DFT results

Q: What does r2SCAN+rVV10 give for Cr(110) on Na2O(111) (antifluorite structure) (remark: this method failed a lab check: a work of adhesion's change between two substrates)?
A: The work of separation is 0.54 J/m², the work of adhesion (at most twice the metal's surface energy) is 0.54 J/m² and the contact angle is 146 degrees.

Task: estimate the r2SCAN+rVV10 result for Pnma SrNbO3(010) on Pnnm Bi2O2S(110) (remark: this method failed a lab check: work of separation).
Answer: work of separation 1.66 J/m²

Q: What does r2SCAN+rVV10 give for tetragonal HgCdTe2 (100) [zincblende (110)] grown on cubic LiBr (100)?
A: The work of separation is 0.18 J/m², the shortest distance across is 3.23 Å and the interface dipole is -0.20 eV.

Q: What does r2SCAN+rVV10 give for hexagonal Cd (0001) grown on α-CaF2 (111) (remark: this method failed a lab check: work of separation)?
A: The work of separation is 0.34 J/m².

Q: What does r2SCAN+rVV10 give for Bi(0001) on AlF3(01−12) (rhombohedral trifluoride structure) (remark: this method failed a lab check: a work of adhesion's change between two substrates)?
A: The work of separation is 0.23 J/m², the work of adhesion (at most twice the metal's surface energy) is 0.23 J/m² and the contact angle is 105 degrees.

Q: What does r2SCAN+rVV10 give for orthorhombic RuAs2 (101) grown on cubic ScAuSn (100)?
A: The work of separation is 2.05 J/m², the shortest distance across is 2.53 Å and the interface dipole is 0.83 eV.

Q: What does r2SCAN+rVV10 give for Co(0001) on PdSi(011) (MnP structure) (remark: this method failed its lab check)?
A: The work of separation is 3.31 J/m², the work of adhesion (at most twice the metal's surface energy) is 3.31 J/m² and the contact angle is 72 degrees.

Q: What does r2SCAN+rVV10 give for cubic InAs (110) grown on matlockite-type BaHBr (001)?
A: The work of separation is 0.20 J/m², the shortest distance across is 3.11 Å and the interface dipole is -0.03 eV.

Task: estimate the r2SCAN+rVV10 result for tetragonal AgInSe2 (103) grown on tetragonal AgAlSe2 (103).
Answer: work of separation 1.34 J/m², shortest distance across 2.38 Å and interface dipole -0.56 eV

Task: estimate the r2SCAN+rVV10 result for I41/a BaWO4(101) on P42/mnm SnO2(101).
Answer: work of separation 1.02 J/m², shortest distance across 2.08 Å and interface dipole -2.17 eV

Task: estimate the r2SCAN+rVV10 result for P63/mmc Nb2AlC(0001) on Fm-3m Ca(111).
Answer: work of separation 2.43 J/m², shortest distance across 3.07 Å and contact potential 1.84 eV

Q: What does r2SCAN+rVV10 give for cubic PbS (111) grown on rhombohedral Sb2Te2Se (0001)?
A: The work of separation is 0.29 J/m², the shortest distance across is 3.61 Å and the interface dipole is -0.09 eV.

Task: estimate the r2SCAN+rVV10 result for C2/c Cu6Sn5(100) on Pm-3n V3Sn(110).
Answer: work of separation 3.83 J/m², shortest distance across 2.49 Å and contact potential 0.66 eV

Task: estimate the r2SCAN+rVV10 result for cubic Laves phase MgCu2 (111) grown on hexagonal WN (0001).
Answer: work of separation 4.93 J/m², shortest distance across 2.64 Å and contact potential -0.78 eV

Q: What does r2SCAN+rVV10 give for orthorhombic K2SO4 (100) grown on rhombohedral Sb2Te3 (0001)?
A: The work of separation is 0.16 J/m², the shortest distance across is 3.23 Å and the interface dipole is -0.29 eV.

Q: What does r2SCAN+rVV10 give for monoclinic Bi2In4S9 (100) grown on cubic NaCl (100)?
A: The work of separation is 0.18 J/m², the shortest distance across is 2.91 Å and the interface dipole is 0.62 eV.